First-principles data

crystal	symmetry	method	result
LiO$_{8}$Sb$_{3}$	P2$_{1}$/c	HSE	calculated maximum bandgap in the neighbourhood of the Fermi energy 3.045 eV; calculated HOMO-LUMO gap 3.045 eV
HfZrInAl	P4mm	r²SCAN	cell length a 3.054 angstrom; unit-cell edge length c 8.690 angstrom